Ba2Pd4AuSn3 (P-4m2) by PBEsol -> heat of formation -0.67 eV per atom
SrMg2AuGa (I4mm) by LDA (remark: doubtful: it includes the strain energy of another functional's geometry) -> heat of formation -0.50 eV per atom
VCl3 (P-31m) by rVV10 -> heat of formation -1.46 eV per atom; vs experimental value: VCl3 (R-3): formation enthalpy -580.7 kJ/mol (298 K)
Cs2Rb2KNaAs2 (P3m1) by PET-OMat-S (machine-learned potential) -> heat of formation -0.29 eV per atom
MoRh2 (Pnma) by PET-OMat-S (machine-learned potential) -> heat of formation -0.25 eV per atom
MoWIr2Rh6Ni6 (I-42m) by MS-PBEl (remark: doubtful: it includes the strain energy of another functional's geometry) -> heat of formation 0.00 eV per atom
PdPtSi4 (Fdd2) by PBEsol -> heat of formation -0.41 eV per atom
Mg4Ru2AlIn (C2/m) by PET-OMat-S (machine-learned potential) -> heat of formation -0.12 eV per atom
Ta3Nb3B8 (P-1) by rev-vdW-DF2 (remark: doubtful: it includes the strain energy of another functional's geometry) -> heat of formation -0.78 eV per atom
Sn3S2Se4 (C2/m), two-dimensional crystal, 1 layer thick by r2SCAN+D3(BJ) -> heat of formation -0.41 eV per atom
Ru4NiAl5 (C2/m) by PBEsol -> heat of formation -0.68 eV per atom
ZrNbSn2Se8 (Pm) by rev-vdW-DF2 -> heat of formation -0.67 eV per atom
WSnS4 (Pmmn), two-dimensional crystal, 1 layer thick by rVV10 -> heat of formation -0.32 eV per atom
ScRhCoIn (F-43m) by HSE06 (remark: doubtful: it includes the strain energy of another functional's geometry) -> heat of formation -0.57 eV per atom
Pb8Mg2Te5SSe4 (Amm2) by r2SCAN -> heat of formation -0.65 eV per atom
Pb2ZnO2Cl2 (C2/m), two-dimensional crystal, 1 layer thick by vdW-DF-cx (remark: doubtful: it includes the strain energy of another functional's geometry) -> heat of formation -1.35 eV per atom
Sr2CaV2O7 (Amm2) by HSE06 (remark: doubtful: it includes the strain energy of another functional's geometry) -> heat of formation -2.78 eV per atom
Ag8SiGe3S12 (P1) by r2SCAN -> heat of formation -0.34 eV per atom
MnCo4 (I4/m) by BEEF-vdW (remark: doubtful: it includes the strain energy of another functional's geometry) -> heat of formation 0.07 eV per atom
CaNiO3 (I4/mcm) by r2SCAN -> heat of formation -1.79 eV per atom
SrPb3Cu2O4F4 (Amm2) by r2SCAN -> heat of formation -1.89 eV per atom
Cs2Sr4BiSbO10 (C2/m) by WC -> heat of formation -2.18 eV per atom
Hf2Pt2InSb (I-42d) by r2SCAN -> heat of formation -1.04 eV per atom
Ta5WSn2 (P-4m2) by MACE-MPA-0 (machine-learned potential) -> heat of formation -0.04 eV per atom
Ba2CaCdTi2Se8 (Pm) by r2SCAN -> heat of formation -1.61 eV per atom
PdTa2Te6 (C2/m), two-dimensional crystal, 1 layer thick by r2SCAN+rVV10 -> heat of formation -0.29 eV per atom
MgBi4O8 (P-1) by MACE-MPA-0 (machine-learned potential) -> heat of formation -1.47 eV per atom
Mo2Pd3 (I4/mmm) by SCAN+rVV10 (remark: doubtful: it includes the strain energy of another functional's geometry) -> heat of formation -0.04 eV per atom
TiNbMo2N4 (P-6m2) by vdW-DF-cx (remark: doubtful: it includes the strain energy of another functional's geometry) -> heat of formation -1.29 eV per atom
MnAu6Ag2 (C2/m) by r2SCAN -> heat of formation -0.15 eV per atom
HfZrSe3Te (C2/m), sheet, 1 layer by rVV10 -> heat of formation -1.05 eV per atom
TiTaCu (P4/nmm) by HSE06 (remark: doubtful: it includes the strain energy of another functional's geometry) -> heat of formation -0.04 eV per atom